DFT results

Crystal	Symmetry	System	Method	Remark	Result
BaSrHf₂O₆	P4/mmm, tetragonal	uniaxial strain ε = -1% along [001]	GGA-PBE	-	energy relative to the unstrained cell 1.487 meV/atom; uniaxial stress, positive in tension -3.137 GPa
TaNbC₂	C2/m, monoclinic	uniaxial strain ε = +1.6% along [001]	PET-OMat-S (machine-learned potential)	-	energy relative to the unstrained cell 3.543 meV/atom; uniaxial stress, positive in tension 6.248 GPa
InAlSb2	R3m	+4.5% shear strain between [11-20] and [0001]	PBE+D3	-	energy relative to the unstrained cell 4.515 meV/atom; shear stress 0.983 GPa
Cd₂Zn₃S₅	R3m, rhombohedral	+3.6% biaxial strain in (0001), no Poisson relaxation	Stillinger-Weber (force field)	-	energy relative to the unstrained cell 33.02 meV/atom; mean in-plane stress, positive in tension 6.354 GPa
SrBa₂F₆	P3̄m1, trigonal	[0001], [112̄0] shear strain component = +1.12%	rev-vdW-DF2	doubtful: it includes the strain energy of another functional's geometry	energy relative to the unstrained cell 0.198 meV/atom
La₃Tl	Pm3̄m, cubic	+2.4% biaxial strain in (001), no Poisson relaxation	CHGNet 0.3.0 (machine-learned potential)	-	energy relative to the unstrained cell 8.268 meV/atom; mean in-plane stress, positive in tension 1.401 GPa
GeSi2O6	C2	+1.2% biaxial strain in the (010) plane	GGA-PBE	-	energy relative to the unstrained cell 1.025 meV/atom; mean in-plane stress, positive in tension 1.213 GPa
WMo7N8	P-6m2	+0.8% biaxial strain in the (0001) plane	PET-OMat-S (machine-learned potential)	-	energy relative to the unstrained cell 2.791 meV/atom; mean in-plane stress, positive in tension 5.457 GPa
WCrO₆	P2₁, monoclinic	[001], [100] shear strain component = +5.4%	GGA-PBEsol	-	energy relative to the unstrained cell 6.429 meV/atom; shear stress 2.929 GPa
Cd₂MgSeTe₂	P3m1, trigonal	+2% biaxial strain in (0001), no Poisson relaxation	SevenNet-l3i5+D3(BJ) (machine-learned potential)	-	energy relative to the unstrained cell 7.135 meV/atom; mean in-plane stress, positive in tension 1.708 GPa
Ge7C	P3m1	+3% shear strain between [0001] and [1-100]	GGA-PBEsol	-	energy relative to the unstrained cell 2.467 meV/atom; shear stress 1.300 GPa
Sb₄Se₃Te₃	C2/m, monoclinic	[010], [100] shear strain component = +3%	rev-vdW-DF2	-	energy relative to the unstrained cell 1.821 meV/atom; shear stress 0.642 GPa
PdAuPb₄	I422, tetragonal	(001)-plane biaxial strain: -2.4%	PET-MAD-S 1.6 (machine-learned potential)	-	energy relative to the unstrained cell 5.782 meV/atom; mean in-plane stress, positive in tension -1.572 GPa
tin dioxide	P6₃mc, hexagonal	(0001)-plane biaxial strain: +4.5%	CHGNet 0.3.0+D3(BJ) (machine-learned potential)	-	energy relative to the unstrained cell 40.85 meV/atom; mean in-plane stress, positive in tension 10.70 GPa
Sc₂Ge₂Te₅	P3̄m1, trigonal	(0001)-plane biaxial strain: -1%	rev-vdW-DF2	-	energy relative to the unstrained cell 1.452 meV/atom; mean in-plane stress, positive in tension -0.840 GPa
Cu₂CdHfO₄	C2/m, monoclinic	(001)-plane biaxial strain: +3%	GGA-PBE	doubtful	energy relative to the unstrained cell 16.32 meV/atom